Calculated properties

r2SCAN gives Co3PtPd (R3m, No. 160) (spin-unpolarized) a near-Fermi-level density of states (DOS, window half-width ≈ 0.4 eV) of 2.094 states/eV per atom.
PBEsol gives ordered Mg0.25Zn0.5Hg0.25Se (Ama2, No. 40) a computed electronic band gap of 0.75 eV.